First-principles data

crystal	case	theory	remark	result
vacuum-separated HfO2 (001) slab containing 6 cation planes and constructed from the tetragonal structure (space group P42/nmc)	indices based on a 3.6 × 3.6 × 5.2 Å unit cell, +3% in-plane biaxial strain, no adsorbates	one-shot HSE06 on r2SCAN+rVV10 orbitals and geometries	not checked against measurements; it may have no barrier to the lower form; only metastable	surface energy (mean of both faces, relative to the equally strained crystal) 1.00 J/m²; energy relative to the bulk monoclinic (P21/c) phase without strain 546.4 meV per cation
a free-standing (010) film of 6 cation layers cut from antipolar orthorhombic (Pbca) Hf0.5Zr0.5O2	indexed on a 10.0 × 5.2 × 5.1 Å cell, Hf and Zr in alternate planes, bare	LDA on r2SCAN+rVV10 geometries	not checked against measurements; it may have no barrier to the lower form; only metastable	surface energy (mean of both faces) 1.93 J/m²; energy relative to the bulk monoclinic (P21/c) phase 536.7 meV per cation; magnitude of the difference between its faces' vacuum levels 0.82 eV
isolated (10-10)-oriented La2O3 film with 4 cation layers, taken from the hexagonal P-3m1 structure	hkl for a 3.9 × 3.9 × 6.1 Å cell, 2×1 in-plane cell, +2 H2O per face per 48 Å²	LDA on r2SCAN+rVV10 geometries	the same calculation in r2SCAN+rVV10 missed its lab check	surface energy (mean of both faces, relative to the crystal and free H2O at 0 K) 0.00 J/m²